crystal  symmetry  system  method  result
ordered Cd0.2Zn0.8Te0.8S0.2  I-4  -  PET-MAD-S 1.6 (machine-learned potential)  lowest optical phonon at the zone centre (negative if imaginary) 58.05 cm⁻¹
Cd5S4Se  Cm  -  SevenNet-0 (machine-learned potential)  lowest optical phonon at the zone centre (negative if imaginary) 38.29 cm⁻¹
Mg2O7Sb2  C2/m  -  DFT (PBEsol)  lowest optical phonon at the zone centre (negative if imaginary) 27.21 cm⁻¹; mean electronic relative permittivity 3.554; long-wavelength refractive index (mean over directions) 1.885
WRu2Zn  Fm-3m  at 10 GPa  r2SCAN meta-GGA  lowest optical phonon at the zone centre (negative if imaginary) 154.9 cm⁻¹
Pd2AgZn  Fm-3m  -  r2SCAN meta-GGA  lowest optical phonon at the zone centre (negative if imaginary) 137.8 cm⁻¹
TiNb3C4  Pm-3m  -  HSE06 hybrid DFT  lowest optical phonon at the zone centre (negative if imaginary) 227.8 cm⁻¹
ordered In0.25Ga0.25Al0.5N  I-42m  biaxial ε_∥ = +1.2%, (001) plane  PET-OMat-S (machine-learned potential)  lowest optical phonon at the zone centre (negative if imaginary) 169.0 cm⁻¹
K3O4V  I-42m  -  LDA+U  lowest optical phonon at the zone centre (negative if imaginary) 63.88 cm⁻¹; mean electronic relative permittivity 2.710; long-wavelength refractive index (mean over directions) 1.646; birefringence (extraordinary less ordinary index) 0.002
ZrTi3Si4  Cm  +1% uniaxial strain along [100]  MACE-MPA-0 (machine-learned potential)  lowest optical phonon at the zone centre (negative if imaginary) 127.2 cm⁻¹
ordered CdSiP0.5Sb0.5As  C2  +1% [010] uniaxial strain  PET-MAD-S 1.6 (machine-learned potential)  lowest optical phonon at the zone centre (negative if imaginary) 49.05 cm⁻¹
Sr2Zn3CdO6  C2  -  HISS+SOC  lowest optical phonon at the zone centre (negative if imaginary) 42.14 cm⁻¹
AlB2P2Sb  P3m1  at the lattice parameters of GaB2P2Sb  r2SCAN meta-GGA  lowest optical phonon at the zone centre (negative if imaginary) 100.8 cm⁻¹